According to PBEsol, the tetragonal (P42/nmc) phase of HfO$_2$ doped with Mg on 3.12% of cation sites, with 1.56% of the O sites vacant for charge compensation (+1% biaxial strain relative to the polar phase's (111) plane, lowest-energy orientation for this phase, one Hf$_{31}$MgO$_{63}$ SQS cell) (remark: the same calculation in r2SCAN+rVV10 missed its lab check; the tetragonal cell is distorted, and is tetragonal only on average) has an energy above the polar Pca2_1 film of 43.4 meV per formula unit. According to HSE06 on r2SCAN+rVV10 geometries, ZrO$_2$:Sr (Pca2₁, 3.12% cation-site substitution, 1.56% of O sites vacant for charge balance) (-3% biaxial strain relative to the polar phase's (001) plane, lowest-energy orientation for this phase, one Zr$_{31}$SrO$_{63}$ SQS cell) (remark: not checked against measurements) has an energy above the polar Pca2_1 film of -55.8 meV per formula unit. At the HSE06 on r2SCAN+rVV10 geometries level, the tetragonal (P42/nmc) phase of ZrO$_2$ doped with Ca on 3.12% of cation sites, with 1.56% of the O sites vacant for charge compensation (0% biaxial strain relative to the polar phase's (001) plane, lowest-energy orientation for this phase, one Zr$_{31}$CaO$_{63}$ SQS cell) (remark: the same calculation in r2SCAN+rVV10 missed its lab check) shows an energy above the polar Pca2_1 film of 26.7 meV per formula unit. At the r2SCAN+rVV10 level, monoclinic P21/c ZrO$_2$ doped with 6.25% Ti on the cation sites (-1% biaxial strain relative to the polar phase's (111) plane, lowest-energy orientation for this phase, one Zr$_{30}$Ti$_2$O$_{64}$ SQS cell) (remark: not checked against measurements; the monoclinic phase is strongly distorted) shows an energy above the polar Pca2_1 film of 14.0 meV per formula unit. According to PBEsol, the tetragonal (P42/nmc) phase of HfO$_2$ doped with Ba on 3.12% of cation sites, with 1.56% of the O sites vacant for charge compensation (-3% biaxial strain relative to the polar phase's (111) plane, lowest-energy orientation for this phase, one Hf$_{31}$BaO$_{63}$ SQS cell) (remark: the same calculation in r2SCAN+rVV10 missed its lab check; the tetragonal cell is distorted, and is tetragonal only on average) has an energy above the polar Pca2_1 film of 7.3 meV per formula unit. At the r²SCAN level, monoclinic P21/c Hf$_{0.5}$Zr$_{0.5}$O$_2$ doped with 6.25% Ge on the cation sites (0% biaxial strain relative to the polar phase's (111) plane, lowest-energy orientation for this phase, one Hf$_{15}$Zr$_{15}$Ge$_2$O$_{64}$ SQS cell) (remark: not checked against measurements; the monoclinic phase is strongly distorted) shows an energy above the polar Pca2_1 film of 3.3 meV per formula unit. According to HSE06 on r2SCAN+rVV10 geometries, non-polar orthorhombic (Pbcn) HfO2 with Al on 6.25% of the cation sites and compensating vacancies on 1.56% of the O sites (clamped to the polar phase's (001) plane at -2% biaxial strain, in its own lowest orientation, one quasi-random Hf30Al2O63 cell) (remark: not checked against measurements) has an energy above the polar Pca2_1 film of -48.5 meV per formula unit. At the r²SCAN level, antipolar o-HfO$_2$ (Pbca) with 3.12% Ca cation substitution compensated by 1.56% vacancies on the O sublattice (+1% biaxial strain relative to the polar phase's (111) plane, lowest-energy orientation for this phase, one Hf$_{31}$CaO$_{63}$ SQS cell) (remark: not checked against measurements) shows an energy above the polar Pca2_1 film of -9.1 meV per formula unit. According to r2SCAN+rVV10, monoclinic (P21/c) ZrO2 with Sc on 6.25% of the cation sites and compensating vacancies on 1.56% of the O sites (clamped to the polar phase's (001) plane at 0% biaxial strain, in its own lowest orientation, one quasi-random Zr30Sc2O63 cell) (remark: not checked against measurements) has an energy above the polar Pca2_1 film of -29.8 meV per formula unit. At the HSE06 on r2SCAN+rVV10 geometries level, antipolar o-ZrO$_2$ (Pbca) with 3.12% Mg cation substitution compensated by 1.56% vacancies on the O sublattice (-2% biaxial strain relative to the polar phase's (001) plane, lowest-energy orientation for this phase, one Zr$_{31}$MgO$_{63}$ SQS cell) (remark: not checked against measurements) shows an energy above the polar Pca2_1 film of -32.2 meV per formula unit. According to r2SCAN+rVV10, the tetragonal (P42/nmc) phase of Hf$_{0.5}$Zr$_{0.5}$O$_2$ doped with Al on 6.25% of cation sites, with 1.56% of the O sites vacant for charge compensation (0% biaxial strain relative to the polar phase's (001) plane, lowest-energy orientation for this phase, one Hf$_{15}$Zr$_{15}$Al$_2$O$_{63}$ SQS cell) (remark: this method missed its lab check; the tetragonal cell is distorted, and is tetragonal only on average) has an energy above the polar Pca2_1 film of 13.8 meV per formula unit. According to HSE06 on r2SCAN+rVV10 geometries, antipolar o-Hf$_{0.5}$Zr$_{0.5}$O$_2$ (Pbca) with 3.12% Ca cation substitution compensated by 1.56% vacancies on the O sublattice (-2% biaxial strain relative to the polar phase's (111) plane, lowest-energy orientation for this phase, one Zr$_{16}$Hf$_{15}$CaO$_{63}$ SQS cell) (remark: not checked against measurements) has an energy above the polar Pca2_1 film of -16.3 meV per formula unit. According to r²SCAN, Hf$_{0.5}$Zr$_{0.5}$O$_2$:Y (Pca2₁, 6.25% cation-site substitution, 1.56% of O sites vacant for charge balance) (+2% biaxial strain relative to the polar phase's (001) plane, lowest-energy orientation for this phase, one Hf$_{15}$Zr$_{15}$Y$_2$O$_{63}$ SQS cell) (remark: not checked against measurements) has an energy above the polar Pca2_1 film of -14.5 meV per formula unit. At the r2SCAN+rVV10 level, antipolar o-ZrO$_2$ (Pbca) with 3.12% Ba cation substitution compensated by 1.56% vacancies on the O sublattice (-1% biaxial strain relative to the polar phase's (111) plane, lowest-energy orientation for this phase, one Zr$_{31}$BaO$_{63}$ SQS cell) (remark: not checked against measurements) shows an energy above the polar Pca2_1 film of -19.8 meV per formula unit. According to r²SCAN, orthorhombic Pca2₁ HfO$_2$ (in-plane lattice fixed to the polar phase's (111) plane at -3% biaxial strain, most stable orientation of this phase) (remark: not checked against measurements) has an energy above the polar Pca2_1 film of -1.0 meV per formula unit. According to HSE06 on r2SCAN+rVV10 geometries, Hf$_{0.5}$Zr$_{0.5}$O$_2$:Sc (Pca2₁, 6.25% cation-site substitution, 1.56% of O sites vacant for charge balance) (+2% biaxial strain relative to the polar phase's (001) plane, lowest-energy orientation for this phase, one Hf$_{15}$Zr$_{15}$Sc$_2$O$_{63}$ SQS cell) (remark: not checked against measurements) has an energy above the polar Pca2_1 film of -13.4 meV per formula unit. According to HSE06 on r2SCAN+rVV10 geometries, antipolar orthorhombic Pbca Hf$_{0.5}$Zr$_{0.5}$O$_2$ (+3% biaxial strain relative to the polar phase's (001) plane, lowest-energy orientation for this phase, one Hf$_{16}$Zr$_{16}$O$_{64}$ SQS cell) (remark: not checked against measurements) has an energy above the polar Pca2_1 film of -11.1 meV per formula unit. At the r2SCAN+rVV10 level, tetragonal (P42/nmc) HfO2 with Ce on 6.25% of the cation sites (clamped to the polar phase's (111) plane at +1% biaxial strain, in its own lowest orientation, one quasi-random Hf30Ce2O64 cell) (remark: this method missed its lab check; the tetragonal cell is distorted, and is tetragonal only on average) shows an energy above the polar Pca2_1 film of 61.3 meV per formula unit. At the PBEsol level, Ge-doped antipolar orthorhombic Pbca ZrO$_2$ with 6.25% of the cation sites occupied by Ge (-1% biaxial strain relative to the polar phase's (111) plane, lowest-energy orientation for this phase, one Zr$_{30}$Ge$_2$O$_{64}$ SQS cell) (remark: not checked against measurements) shows an energy above the polar Pca2_1 film of 4.5 meV per formula unit. According to HSE06 on r2SCAN+rVV10 geometries, polar orthorhombic (Pca21) Hf0.5Zr0.5O2 with Mg on 3.12% of the cation sites and compensating vacancies on 1.56% of the O sites (clamped to the polar phase's (111) plane at +1% biaxial strain, in its own lowest orientation, one quasi-random Zr16Hf15MgO63 cell) (remark: not checked against measurements) has an energy above the polar Pca2_1 film of 0.0 meV per formula unit. According to RPA@r2SCAN on r2SCAN+rVV10 geometries, polar orthorhombic (Pca21) ZrO2 (clamped to the polar phase's (001) plane at -1% biaxial strain, in its own lowest orientation) (remark: not checked against measurements) has an energy above the polar Pca2_1 film of 0.0 meV per formula unit. According to HSE06 on r2SCAN+rVV10 geometries, HfO$_2$:Sc (Pca2₁, 6.25% cation-site substitution, 1.56% of O sites vacant for charge balance) (-3% biaxial strain relative to the polar phase's (001) plane, lowest-energy orientation for this phase, one Hf$_{30}$Sc$_2$O$_{63}$ SQS cell) (remark: not checked against measurements) has an energy above the polar Pca2_1 film of -72.5 meV per formula unit. According to PBEsol, tetragonal (P42/nmc) Hf0.5Zr0.5O2 with Ce on 6.25% of the cation sites (clamped to the polar phase's (001) plane at -3% biaxial strain, in its own lowest orientation, one quasi-random Hf15Zr15Ce2O64 cell) (remark: the same calculation in r2SCAN+rVV10 missed its lab check) has an energy above the polar Pca2_1 film of 1.4 meV per formula unit. At the HSE06 on r2SCAN+rVV10 geometries level, monoclinic P21/c HfO$_2$ doped with 6.25% Si on the cation sites (0% biaxial strain relative to the polar phase's (111) plane, lowest-energy orientation for this phase, one Hf$_{30}$Si$_2$O$_{64}$ SQS cell) (remark: not checked against measurements; the monoclinic phase is strongly distorted) shows an energy above the polar Pca2_1 film of -25.1 meV per formula unit.